At the HSE06+D3 level, NOF (nitrosyl fluoride) (space group P212121) shows a magnetic moment per atom of 0.0 μB/atom. According to r²SCAN+rVV10, ScOBr (scandium oxybromide) (space group Pnma) has a magnetic moment per atom of 0.0 μB/atom.